First-principles data

We ran HSEsol on monoclinic KYSnS4 (P2_1, monoclinic) and found that its static relative permittivity is 10.7. When Ti2O3 (Fddd) is calculated with r2SCAN+U, the ρ_calc is 4.32 g cm⁻³ and the energy above the lowest-energy combination of other phases is 82 meV/atom. In the lab, Ti2O3 (corundum, R-3c) shows a density of 4.49 g/cm³. When NbO2 (I4/mmm) is calculated with r2SCAN+rVV10, from the Fermi surface, the average plasma frequency is 1.52 eV. We ran anisotropic Eliashberg theory in r2SCAN on Mo4TcSiB2 (I4/mcm) (spin-orbit: if heavy) and found that its r2SCAN superconducting critical temperature from the anisotropic Eliashberg equations with any spin–orbit coupling (SOC) correction applied is 15.7 K. We ran r2SCAN+U on NiTiO3 (R3c) and found that its K_0 is 198 GPa. When trigonal BaBe2P2 (P-3m1, trigonal) (temperature: 300, grain: 50) is calculated with Boltzmann equation in PET-MAD, on a structure that the potential relaxed and DFT didn't, the mean LTC in 50 nm grains at room temperature from Boltzmann transport calculations using a machine-learned force field is 5.77 W m⁻¹ K⁻¹. When monoclinic KTlIn2TeSe3 (C2, monoclinic) (temperature: 600, bands: hse06, carriers: electrons, doping: 19) is calculated with strained cells' stresses (r2SCAN+rVV10), the longitudinal elastic modulus (AMSET input) is 49 GPa. When Zn2BeO3 (Imm2) is calculated with DFT-HSE06, the V/N is 10.0 Å3/atom. When the (1-10) surface of Ga3Si6P3N16 (P1) is calculated with DFT-r2SCAN (remark: may be polar), the surface formation energy is 2.49 J/m2. When SnGeS2 (P21) is calculated with G0W0 with spin-orbit coupling, the calculated bandgap energy is 2.19 eV. We ran DFT-r2SCAN on monoclinic Ti2Tc2C3 (C2/m, monoclinic) and found that its ρ_calc is 6.93 g cm⁻³, its energy above the lowest-energy combination of other phases is 67 meV/atom, its cohesion energy is 6.92 eV atom⁻¹ and its DOS at the Fermi level is 0.39 per eV per atom. When tetragonal AgBeAuSiTe4 (I-4, tetragonal) is calculated with DFT-HSE06, the E_f is -0.21 eV atom⁻¹. When rhombohedral Hf2B2C (R-3m, rhombohedral) is calculated with DFT-PBEsol, the phonon-limited electrical resistivity at room temperature in the lowest-resistivity direction is 6.27 uOhm cm, the resistivity anisotropy ρ_max/ρ_min is 1.09, the phonon contribution to the electrical resistivity at 77 K (Ziman formula) is 0.51 uOhm cm, the temperature coefficient of resistivity (TCR) due to electron-phonon scattering at room temperature is 0.515 % per K, the Drude transport lifetime τ_tr at room temperature is 40.8 fs and the unscreened plasma energy ħω_p calculated with the PBEsol functional is 4.26 eV. When Zr2NH2 (P-3m1) is calculated with DFT-r2SCAN, the phonon-limited resistivity at room temperature along the most conductive direction (r2SCAN) is 14.31 uOhm cm, the resistivity anisotropy ρ_max/ρ_min (r2SCAN) is 1.41, the electrical resistivity due to phonon scattering at 77 K, calculated with Ziman's formula and the r2SCAN functional is 1.71 uOhm cm, the temperature coefficient of resistivity (TCR) due to electron-phonon scattering at room temperature is 0.431 % per K, the τ_Drude (300 K, r2SCAN) is 6.9 fs and the ħω_p (r²SCAN) is 6.33 eV. When cubic Rb3Ba4AgHf4Nb4O24 (P-43m, cubic) is calculated with DFT-r2SCAN, the ρ_calc is 7.16 g cm⁻³, the energy above the lowest-energy combination of other phases is 20 meV/atom and the cohesion energy is 6.42 eV atom⁻¹. When hexagonal ScAs (P-6m2, hexagonal) is calculated with DFT-r2SCAN, the E_f is -1.28 eV atom⁻¹. Experimentally, ScAs (Fm-3m) has a formation enthalpy of -268 kJ/mol (298 K).